DFT results

formula & symmetry & case & functional & surface energy [J m⁻²] \\
\hline
CuNiPdO4 & Imma & (103) surface & DFT-r2SCAN & 1.27 \\
orthorhombic Ni$_4$B$_3$(311) surface & - & ISPIN = 1 & DFT-PBEsol & 2.58 \\
Sc2NiIr5B2 & P4/mbm & (211) surface, no spin & DFT-r2SCAN & 2.35 \\
ZrRuSi(10$\bar{1}$1) surface & P$\bar{6}$2m & - & DFT-r2SCAN & 2.39 \\